Simulation summary

Within LAK on r2SCAN geometries, an In atom (bonded to 5 O; 2.60 Å from the defect) at interstitial H (charge +1; as a hydroxyl; nearest metals In at 2.6 Å, Zn at 2.7 Å, In at 2.7 Å, In at 2.7 Å and In at 2.8 Å) in a-In–Ga–Zn–O with cation ratio In:Ga:Zn = 2:1:2 (remark: such values missed their lab check, which had only other elements; a learned potential made the glass) is found to have a quadrupole coupling C_Q of ¹¹⁵In of -153 MHz.
An In atom (bonded to 5 O and 1 H; to 6 O without the defect; 2.13 Å from the defect) at an O vacancy holding one H (charge +1; as H on metal; the missing O was bonded to 1 In, 1 Ga and 1 Zn; nearest metals Ga at 1.8 Å, Zn at 1.9 Å, In at 2.2 Å, Zn at 3.2 Å and Ga at 3.2 Å) in amorphous InGaZnO$_4$ quenched at 270 K/ps was studied in HSE06 on r2SCAN geometries (remark: such values missed their lab check, which had only other elements; a learned potential made the glass), where its quadrupole coupling C_Q of ¹¹⁵In equals 215 MHz.
An In atom (neighbours O at 2.05, 2.07, 2.14, 2.17 and 2.32 Å; nearest metal Ga at 3.02 Å; 2.72 Å from the defect) at interstitial H (charge +1; as a hydroxyl; nearest metals Zn at 2.3 Å, Zn at 2.4 Å, In at 2.7 Å, In at 2.8 Å and Ga at 2.9 Å) in a-In–Ga–Zn–O with cation ratio In:Ga:Zn = 4:2:3 was studied in r²SCAN (remark: such values missed their lab check, which had only other elements; a learned potential made the glass; the structure isn't a minimum in HSE06; includes a lasting rearrangement of the glass), where its quadrupole coupling C_Q of ¹¹⁵In equals 190 MHz and its field-gradient asymmetry η equals 0.66.
Within r²SCAN, an In atom (bonded to 5 O at 2.00 to 2.42 Å) in amorphous In-Zn oxide (In:Zn = 1:1) (defect-free, quenched sample 3) (remark: such values missed their lab check, which had only other elements; a learned potential made the glass) is found to have a quadrupole coupling C_Q of ¹¹⁵In of -297 MHz and a field-gradient asymmetry η of 0.48.
Within LAK on r2SCAN geometries, an In atom (with a share of the trapped electrons; neighbours O at 2.12, 2.19, 2.27 and 2.44 Å; nearest metal Zn at 3.04 Å; 2.59 Å from the defect) at interstitial H (charge -1; as a hydroxyl; nearest metals Zn at 2.5 Å, Ga at 2.5 Å, In at 2.6 Å, Zn at 2.6 Å and Zn at 2.9 Å) in a-In–Ga–Zn–O with cation ratio In:Ga:Zn = 1:3:6 (remark: such values missed their lab check, which had only other elements; a learned potential made the glass; metals trap two of the electrons, and in HSE06 such forms are almost never as stable as charge +1; includes a lasting rearrangement of the glass) is found to have a quadrupole coupling C_Q of ¹¹⁵In of -200 MHz and a field-gradient asymmetry η of 0.41.
An In atom (bonded to 5 O; 3.42 Å from the defect) at an O vacancy holding one H (charge +1; as H on metal; the missing O was bonded to 1 In and 2 Ga; nearest metals Ga at 1.7 Å, Ga at 1.9 Å, In at 2.2 Å, Ga at 3.4 Å and In at 3.4 Å) in a-In–Ga–Zn–O with cation ratio In:Ga:Zn = 1:4:1 was studied in HSE06 on r2SCAN geometries (remark: such values missed their lab check, which had only other elements; a learned potential made the glass), where its quadrupole coupling C_Q of ¹¹⁵In equals 269 MHz.
An In atom (bonded to 5 O; 2.92 Å from the defect) at an O vacancy (charge +2; the missing O was bonded to 3 In; nearest metals In at 2.1 Å, In at 2.3 Å, In at 2.5 Å, In at 2.9 Å and In at 3.4 Å) in a-In–Ga–Zn–O with cation ratio In:Ga:Zn = 10:1:1 was studied in r²SCAN (remark: such values missed their lab check, which had only other elements; a learned potential made the glass), where its quadrupole coupling C_Q of ¹¹⁵In equals 256 MHz and its field-gradient asymmetry η equals 0.36.
Within r²SCAN, an In atom (with a share of the trapped electrons; neighbours O at 2.09, 2.13, 2.18 and 2.41 Å; nearest metal In at 2.86 Å; 1.47 Å from the defect) at an O vacancy (charge 0; the missing O was bonded to 3 In and 1 Ga; nearest metals In at 1.5 Å, In at 1.9 Å, Ga at 2.4 Å, In at 2.8 Å and Zn at 3.2 Å) in a-In–Ga–Zn–O with cation ratio In:Ga:Zn = 2:1:1 (remark: such values missed their lab check, which had only other elements; a learned potential made the glass; includes a lasting rearrangement of the glass) is found to have a quadrupole coupling C_Q of ¹¹⁵In of 251 MHz and a field-gradient asymmetry η of 0.06.